Simulation summary

* FeRh2Te4 (P-1): DFT (LDA) density of states within about 0.4 eV of the Fermi level 0.678 states/eV per atom, largest spin moment on one atom 1.565 μB
* rhombohedral CoFe3Ir4Sr8 (R3m): DFT (r2SCAN) density of states within about 0.4 eV of the Fermi level 0.639 states/eV per atom, spin polarisation near the Fermi level -30.66 %, largest spin moment on one atom 2.747 μB
* triclinic ordered HgGe0.5Si0.5As2 (P1): BEEF-vdW density of states within about 0.4 eV of the Fermi level 0.237 states/eV per atom
* rhombohedral Pb3GeSi10 (R3m): DFT (r2SCAN) density of states within about 0.4 eV of the Fermi level 0.116 states/eV per atom